First-principles data

[ωB97X-D3(BJ)] gaseous MnCp(CO)(OH2), name: aqua(carbonyl)(cyclopentadienyl)manganese (remark: a ground state's spin is unsure): carbonyl ligand Hirshfeld spin population = -0.33, Hirshfeld spin (nα − nβ) on the aqua ligand = 0.06
[ωB97X-D3(BJ)] gaseous MnCp(CO)(PH3)⁺, sextet, cation of: carbonyl(cyclopentadienyl)(phosphine)manganese (remark: a ground state's spin is unsure): carbonyl ligand Hirshfeld spin population = 0.08, net spin on coordinated PH₃ by Hirshfeld partitioning = 0.10